Calculations on Mg5Ta3N8 in R-3m with r2SCAN yield a NN Ta–N separation of 2.11 Å and a NN Mg–N separation of 2.18 Å.

With r2SCAN, we obtain for UTeS in Pnma, no. 62 a NN U–S separation of 2.79 Å and a NN U–Te separation of 3.22 Å.

Calculations on UCr6P4 in P-6m2 with r2SCAN yield a NN Cr–P separation of 2.38 Å and a NN U–P separation of 2.88 Å.

With r²SCAN+rVV10, we obtain for FePtTe₄ in P2/m, no. 10 a NN Fe–Te separation of 2.63 Å and a NN Pt–Te separation of 2.68 Å.